Within r2SCAN+rVV10, Al-doped m-HfO2 (P21/c), 12.5 cat% Al, with 3.12% compensating O vacancies (coherent with the (111) plane of the polar phase at 0% biaxial strain, in its own most stable orientation, one SQS supercell (Hf28Al4O62)) is found to have a calculated density of 9.217 g cm⁻³ and an effective polar-mode frequency of 298 cm⁻¹.
Al-doped m-HfO2 (P21/c), 6.25 cat% Al, with 1.56% compensating O vacancies (coherent with the (111) plane of the polar phase at +1% biaxial strain, in its own most stable orientation, one SQS supercell (Hf30Al2O63)) was studied in r2SCAN+rVV10 (remark: the monoclinic phase is strongly distorted), where its calculated density equals 9.536 g cm⁻³ and its effective polar-mode frequency equals 259 cm⁻¹.
Within r2SCAN+rVV10, monoclinic (P21/c) Hf0.5Zr0.5O2 with Ca on 6.25% of the cation sites and compensating vacancies on 3.12% of the O sites (clamped to the polar phase's (001) plane at +2% biaxial strain, in its own lowest orientation, one quasi-random Hf15Zr15Ca2O62 cell) is found to have a calculated density of 7.577 g cm⁻³ and an effective polar-mode frequency of 343 cm⁻¹.
ZrO2 in the tetragonal P42/nmc structure with Nd replacing 6.25% of the cations, charge-balanced by vacancies on 1.56% of the O sites (coherent with the (001) plane of the polar phase at +2% biaxial strain, in its own most stable orientation, one SQS supercell (Zr30Nd2O63)) was studied in r2SCAN+rVV10 (remark: the tetragonal cell is distorted, and is tetragonal only on average), where its calculated density equals 5.879 g cm⁻³ and its effective polar-mode frequency equals 247 cm⁻¹.
solid Sc(C5H7O3)3 (C5H7O3 has SMILES COC(=O)C=C(C)[O-]) (hypothetical molecular crystal built by substitution into the Al analogue's structure, P-1, 2 f.u. per primitive cell) was studied in rev-vdW-DF2, where its calculated density equals 1.390 g cm⁻³.
tetragonal (P42/nmc) Hf0.5Zr0.5O2 with Sc on 12.5% of the cation sites and compensating vacancies on 3.12% of the O sites (clamped to the polar phase's (001) plane at -2% biaxial strain, in its own lowest orientation, one quasi-random Hf14Zr14Sc4O62 cell) was studied in r2SCAN+rVV10, where its calculated density equals 7.884 g cm⁻³ and its effective polar-mode frequency equals 227 cm⁻¹.
wurtzite GaN with Sc on 41.7% of the cation sites ((0001) film at +3% biaxial strain, one quasi-random Ga28Sc20N48 cell) was studied in r2SCAN+rVV10, where its calculated density equals 4.822 g cm⁻³, its effective polar-mode frequency perpendicular to the c-axis equals 509 cm⁻¹ and its effective polar optical phonon frequency parallel to the c axis equals 387 cm⁻¹.
Within r2SCAN+rVV10, Ca-doped m-Hf0.5Zr0.5O2 (P21/c), 3.12 cat% Ca, with 1.56% compensating O vacancies (coherent with the (001) plane of the polar phase at 0% biaxial strain, in its own most stable orientation, one SQS supercell (Zr16Hf15CaO63)) is found to have a calculated density of 7.781 g cm⁻³ and an effective polar-mode frequency of 347 cm⁻¹.
Eu-doped m-HfO2 (P21/c), 12.5 cat% Eu, with 3.12% compensating O vacancies (stress-free, Hf28Eu4O62 SQS supercell, one configuration) was studied in r2SCAN+rVV10, where its calculated density equals 9.728 g cm⁻³ and its effective polar-mode frequency equals 331 cm⁻¹.
solid Si2H6O (SMILES [SiH3]O[SiH3]) (crystal type: molecular, space group: P212121, formula units per primitive cell: 4) was studied in rev-vdW-DF2, where its calculated density equals 1.178 g cm⁻³, its smallest lattice constant equals 4.559 Å, its intermediate lattice parameter equals 7.630 Å, its maximum cell length equals 12.684 Å and its lowest Γ-point optical phonon wavenumber equals 38 cm⁻¹.
Within GGA-PBEsol, randomly distributed P_Mo substitutional defects in molybdenum (#229) (12.0 defects per 100 lattice sites) is found to have a theoretical density of 9.90 g cm⁻³ and a volumetric strain with respect to the ideal crystal with an equal number of sites (error bar of at least 0.5 percentage points) of -2.8 %.
P21/c Hf0.5Zr0.5O2 with 12.5% of the cations replaced by Y and 12.5% by Nb (stress-free, Hf12Zr12Y4Nb4O64 SQS supercell, one configuration) was studied in r2SCAN+rVV10, where its calculated density equals 7.417 g cm⁻³ and its effective polar-mode frequency equals 334 cm⁻¹.
Within r2SCAN+rVV10, Pca2₁ ZrO2 with 6.25% Sr on cation sites and compensating vacancies on 3.12% of O sites, dopants filling adjacent cation planes perpendicular to the b axis in turn (Zr30Sr2O62 supercell, zero stress) is found to have a calculated density of 5.889 g cm⁻³ and an effective polar-mode frequency of 295 cm⁻¹.
Within rev-vdW-DF2, solid Bi(OtBu)3 (crystal type: molecular, space group: P63, formula units per primitive cell: 6) is found to have a calculated density of 1.883 g cm⁻³, a lattice constant a of 16.828 Å, a lattice constant c of 9.241 Å and a lowest Γ-point optical phonon wavenumber of 14 cm⁻¹.
Within r2SCAN+rVV10, polar o-Hf0.5Zr0.5O2 with 6.25% of the cations replaced by Ba and 3.12% of the O sites left vacant as compensation ((001) growth plane, -2% biaxial strain, disorder represented by a single quasi-random Hf15Zr15Ba2O62 supercell) is found to have a calculated density of 8.294 g cm⁻³ and an effective polar-mode frequency of 313 cm⁻¹.
Atomic site-swapping disorder in Al3Hf (#139) (D0₂₂ structure, long-range order parameter S = 0.00, with 1 for perfect order and 0 for a random alloy) was studied in GGA-PBEsol (remark: a cell changed shape, which a film might not allow), where its theoretical density equals 6.17 g cm⁻³ and its volumetric strain with respect to the ideal crystal with an equal number of sites (error bar of at least 0.5 percentage points) equals 3.1 %.